[HSE06 on r²SCAN geometries] amorphous indium-zinc oxide (1:1 In:Zn), Zn atom (bonded to 4 O; to 5 O without the defect; 2.28 Å from the defect) at interstitial H (charge +1; as a hydroxyl; nearest metals Zn at 2.3 Å, Zn at 2.5 Å, In at 2.6 Å, Zn at 2.9 Å and In at 2.9 Å) (remark: such values missed their lab check; a learned potential made the glass): quadrupole coupling C_Q of ⁶⁷Zn = -15.9 MHz
[DFT (r2SCAN)] amorphous mixed oxide of indium, gallium and zinc in the atomic proportions 1:3:2, Zn atom (bonded to 4 O at 1.90 to 2.00 Å), quenched sample no. 1, free of defects (remark: such values missed their lab check; a learned potential made the glass): quadrupole coupling C_Q of ⁶⁷Zn = -17.9 MHz, field-gradient asymmetry η = 0.23
[LAK on r²SCAN geometries] amorphous mixed oxide of indium, gallium and zinc in the atomic proportions 1:1:2, Zn atom (bonded to 4 O; 3.17 Å from the defect) at interstitial H (charge -1; as H on metal; nearest metals Zn at 1.7 Å, In at 1.9 Å, Zn at 3.2 Å, Ga at 3.3 Å and Ga at 3.3 Å) (remark: such values missed their lab check; a learned potential made the glass; usually not the lowest form at this charge): quadrupole coupling C_Q of ⁶⁷Zn = 31.8 MHz
[DFT (r2SCAN)] amorphous In-Ga-Zn oxide (In:Ga:Zn = 2:1:1), Zn atom (bonded to 4 O; 3.73 Å from the defect) at an O vacancy (charge 0; the missing O was bonded to 1 In, 1 Ga and 1 Zn; nearest metals Zn at 1.5 Å, Ga at 1.7 Å, In at 2.1 Å, Ga at 2.9 Å and Zn at 3.5 Å) (remark: such values missed their lab check; a learned potential made the glass): quadrupole coupling C_Q of ⁶⁷Zn = 27.7 MHz, field-gradient asymmetry η = 0.74
[LAK on r²SCAN geometries] amorphous Ga-Zn oxide (Ga:Zn = 5:1), Zn atom (bonded to 4 O at 1.91 to 2.06 Å), defect-free, quenched sample 2 (remark: such values missed their lab check; a learned potential made the glass): quadrupole coupling C_Q of ⁶⁷Zn = -24.8 MHz
[HSE06 on r²SCAN geometries] amorphous mixed oxide of indium, gallium and zinc in the atomic proportions 2:2:1, Zn atom (bonded to 4 O at 1.92 to 2.01 Å), quenched sample no. 7, free of defects (remark: such values missed their lab check; a learned potential made the glass; the sign means little, as η is near 1): quadrupole coupling C_Q of ⁶⁷Zn = -20.6 MHz
[LAK on r²SCAN geometries] amorphous mixed oxide of indium, gallium and zinc in the atomic proportions 3:1:2, Zn atom (bonded to 4 O and 1 H; to 4 O without the defect; 1.82 Å from the defect) at interstitial H (charge -1; as H on metal; nearest metals In at 1.8 Å, Zn at 1.8 Å, In at 2.8 Å, Zn at 2.8 Å and Zn at 3.0 Å) (remark: such values missed their lab check; a learned potential made the glass; usually not the lowest form at this charge; includes a lasting rearrangement of the glass): quadrupole coupling C_Q of ⁶⁷Zn = -24.2 MHz
[DFT (r2SCAN)] amorphous mixed oxide of indium, gallium and zinc in the atomic proportions 1:1:4, Zn atom (bonded to 5 O at 1.97 to 2.36 Å), quenched sample no. 4, free of defects (remark: such values missed their lab check; a learned potential made the glass): quadrupole coupling C_Q of ⁶⁷Zn = 26.7 MHz, field-gradient asymmetry η = 0.63
[LAK on r²SCAN geometries] amorphous In-Zn oxide (In:Zn = 1:5), Zn atom (bonded to 4 O at 1.91 to 2.14 Å), defect-free, quenched sample 1 (remark: such values missed their lab check; a learned potential made the glass): quadrupole coupling C_Q of ⁶⁷Zn = 24.4 MHz
[HSE06 on r²SCAN geometries] amorphous indium-zinc oxide (2:1 In:Zn), Zn atom (bonded to 4 O; 3.75 Å from the defect) at an O vacancy holding one H (charge +1; as H on metal; the missing O was bonded to 3 In; nearest metals In at 1.8 Å, In at 2.1 Å, In at 3.5 Å, In at 3.6 Å and In at 3.6 Å) (remark: such values missed their lab check; a learned potential made the glass; includes a lasting rearrangement of the glass): quadrupole coupling C_Q of ⁶⁷Zn = 18.7 MHz
[r²SCAN with semicore states] amorphous InGaZnO4 of low density (5.24 g/cm³), Zn atom (bonded to 4 O at 1.91 to 2.22 Å), defect-free, quenched sample 6 (remark: such values missed their lab check; a learned potential made the glass): quadrupole coupling C_Q of ⁶⁷Zn = 27.4 MHz
[HSE06 on r²SCAN geometries] amorphous mixed oxide of indium, gallium and zinc in the atomic proportions 1:2:1, Zn atom (neighbours O at 1.91, 1.94, 2.06 and 2.10 Å; nearest metal Zn at 2.77 Å; 3.77 Å from the defect) at interstitial H (charge +1; as a hydroxyl; nearest metals Ga at 2.5 Å, Ga at 2.5 Å, In at 2.6 Å, Ga at 2.9 Å and Ga at 3.3 Å) (remark: such values missed their lab check; a learned potential made the glass): quadrupole coupling C_Q of ⁶⁷Zn = -31.8 MHz, field-gradient asymmetry η = 0.65